Computed values

Within DFT-r2SCAN, a 2D sheet of nickel gallium sulfide (NiGa2S4) is found to have a largest spin moment on one atom of 1.392 μB. the zirconium tin nitride Zr3Sn3N8 (space group R-3m) was studied in DFT-PBEsol, where its volume equals 13.4 Å³/atom. A neutral Cu interstitial in rhombohedral LaOF (space group R-3m) (24-atom cell) was studied in r2SCAN+rVV10, where its net spin moment of the cell equals 1 μB and its largest spin moment on one atom equals 0.217 μB. TaNbAl6 (space group C2/m) was studied in RPBE, where its density of states within about 0.4 eV of the Fermi level equals 0.164 states/eV per atom. A neutral Cu-on-Ag antisite defect in silver copper iodide AgCuI2 (space group P3m1) (36-atom cell, from the pure elements) was studied in DFT-PBE (remark: doubtful: it includes the strain energy of another functional's geometry), where its formation energy equals -0.03 eV. ScAl2Ga3As6 (space group P31m) was studied in PET-MAD-S 1.6 (machine-learned potential), where its formation energy equals -0.56 eV/atom. Within revPBE, the (001) surface of NiB (space group Cmcm) (10.4 Å film) is found to have a work function of 5.10 eV. Within DFT-r2SCAN, the (11-20) surface of Si3C (space group P3m1) (8.4 Å film) is found to have a mean distance to the nearest neighbour of 1.983 Å, a distance between the film's outermost nuclei of 8.013 Å and a shortest distance between two atoms of 1.807 Å. Within DFT-PBEsol, the (100) surface of tantalum molybdenum nitride TaMoN2 (space group Imm2) (4.3 Å film) is found to have a surface energy of 2.91 J/m2. Within DFT-PBEsol, Hf2CoNi2PtSi4 (space group Cm) is found to have a volume of 13.8 Å³/atom. Within DFT (LDA), a 2D sheet of MoSSe is found to have an electron affinity of 4.38 eV. the zirconium platinum silicide ZrPtSi2 (space group Pmn2_1) was studied in DFT (LDA), where its density of states within about 0.2 eV of the Fermi level equals 0.268 states/eV per atom. A neutral vacant Ti site in titanium tantalum aluminum carbide TiTaAlC (space group P6_3mc) (32-atom cell) was studied in DFT-PBE, where its mean outward shift of the defect site's first shell of neighbours equals 0.069 Å and its largest shift of a host atom equals 0.071 Å. Al substituting for Cd in cadmium metastannate (CdSnO3) (space group R32) (1 in 6) was studied in DFT-PBEsol (remark: doubtful), where its substitution energy equals -3.27 eV. Within PBE+D3(BJ), a 2D sheet of TiSn2S4Se2 (space group C2/m) (1 layer) is found to have a work function of 5.74 eV. the hafnium zirconium titanium oxide HfZrTi2O8 (space group Pmmm) was studied in DFT-PBEsol, where its formation energy equals -3.27 eV/atom.